{"compound": "carbon", "space_group": "Fd3̄m, No. 227", "system": "Ir_C defect, minimum-energy configuration at every charge state", "method": "HSE06", "minimum principal component of the elastic dipole tensor for q = 0 (positive = expansive) [eV]": 36.5, "middle principal value of the elastic dipole tensor P_ij at q = 0 (positive = expands the crystal) [eV]": 36.5, "largest eigenvalue of the defect force-dipole tensor at charge 0 (positive when the defect expands the lattice) [eV]": 47.3}
{"compound": "free-standing defect-free h-BN monolayer with one Al adatom, at 2% biaxial tensile strain", "system": "activated state for permeation through the membrane", "method": "r2SCAN+rVV10", "distortion energy of the sheet [eV]": 10.72}
{"compound": "the gas-phase dissociation NbO2Br⁻ → NbOBr⁻ + O", "method": "ωB97M-V//ωB97X-D3(BJ)", "remark": "not checked against measurements", "dissociation energy at 0 K [eV]": 7.37}
{"compound": "Al-doped wurtzite Zn₀.₆₇Mg₀.₃₃O with Al on 4.17% of cation sites and charge-compensating vacancies on 2.08% of cation sites", "system": "zero stress, one Zn₂₉Mg₁₆Al₂O₄₈ special quasirandom structure (SQS)", "method": "LDA", "remark": "not checked against measurements", "a-axis length [angstrom]": 3.200, "lattice constant c [angstrom]": 5.103}
{"compound": "free-standing rutile (P42/mnm) TiO₂(101) slab with 6 cation layers", "system": "2×1 cell, with 1 × (O replaced by 2 F) on each face per 50 Å² cell", "method": "one-shot HSE06 on r2SCAN+rVV10 orbitals and geometries", "remark": "not checked against measurements; these methods wrongly put other TiO2 phases below rutile", "energy relative to the bulk rutile (P42/mnm) phase and free HF and H2O at 0 K [meV per cation]": 125.1}
{"compound": "bare W(110)", "system": "reaction Hf(NMe2)4 → C8H23HfN4* + H* (by C-H scission; Hf(NMe2)4 = tetrakis(dimethylamido)hafnium) at a full inhibitor layer of (dimethylamino)trimethylsilane (bound by SiMe3(NMe2) → SiC5H14N* + ½ H2; 2.0 per nm²), less one molecule per cell,, 1.48 nm² cell", "method": "r2SCAN+rVV10", "remark": "not checked against measurements; an unconfirmed saddle", "E_TS relative to the separated reactants [eV]": -2.00, "activation barrier from the adsorbed state [eV]": 0.35, "E_TS(inhibited) − E_TS(uninhibited), each at its best site [eV]": 1.62}
{"compound": "one Zn atom on defect-free freestanding single-layer 1T-TiS₂", "method": "r2SCAN+rVV10", "remark": "this method missed its lab check", "adsorption energy at the most stable site, relative to the isolated atom (positive = bound) [eV]": 1.14, "ΔE_TS for atom permeation, referenced to the gas-phase atom [eV]": 1.13, "ΔE at the most stable site vs. bulk Zn [eV]": 0.55, "energy of the penetration transition state referenced to bulk Zn [eV]": 2.81}
{"compound": "dissociative (e,2e) ionization of gas-phase TiF₄(CO) to CO⁺ and neutral TiF₄", "method": "PBE0-D3(BJ)//ωB97X-D3(BJ)", "remark": "not checked against measurements", "E_th (thermochemical, 0 K) [eV]": 14.11}
{"compound": "the gas-phase dissociative ionization e⁻ + RuMeCl2 → RuCl2⁺ + CH3 + 2 e⁻", "method": "CCSD(T)//ωB97X-D3(BJ)", "remark": "not checked against measurements", "E_th (thermochemical, 0 K) [eV]": 11.69}
{"compound": "amorphous Ga-Zn-O with Ga:Zn = 1:5", "system": "O atom (bonded to 1 Ga and 2 Zn; 3.79 Å from the defect) at interstitial H (charge -1; as H on metal; nearest metals Zn at 1.6 Å, Zn at 1.8 Å, Zn at 1.9 Å, Zn at 3.3 Å and Zn at 3.4 Å)", "method": "r²SCAN", "remark": "such values missed their lab check; a learned potential made the glass; usually not the lowest form at this charge", "¹⁷O C_Q [MHz]": 5.39, "asymmetry parameter η of the electric field gradient tensor": 0.57}
{"compound": "H₂O on unpassivated, bare Pt(111)", "system": "molecularly adsorbed at 0.94 per nm²", "method": "RPA@PBEsol//r2SCAN+rVV10", "remark": "this method missed its lab check", "E_ads (negative for stable adsorption) [eV]": -0.28}
{"compound": "In-Ga-Zn oxide (amorphous, 1:2:1 metal atomic ratio)", "system": "O atom (bonded to 1 In, 1 Ga and 1 Zn; 3.54 Å from the defect) at interstitial H (charge +1; as a hydroxyl; nearest metals Zn at 2.5 Å, Zn at 2.5 Å, Zn at 2.5 Å, Ga at 3.2 Å and Ga at 3.2 Å)", "method": "LAK on r2SCAN geometries", "remark": "such values missed their lab check; a learned potential made the glass", "¹⁷O C_Q [MHz]": 4.64}